Simulation summary

According to HSE, trigonal AlBN2 in P3m1, no. 156 (biaxial ε∥ = -1.2%, (0001) plane) has a calculated bandgap of 5.3 eV. According to GGA-PBE, L11 CoPt (nonmagnetic calculation) has a near-Fermi-level density of states (DOS, window half-width ≈ 0.4 eV) of 2.120 states/eV per atom.